[rev-vdW-DF2] TaCl3 in C2/m: spin moment of Ta = 0.00 μB
[PBEsol] C14 TaFe2: spin moment of Ta = 0.08 μB, spin moment of Fe = 0.82 μB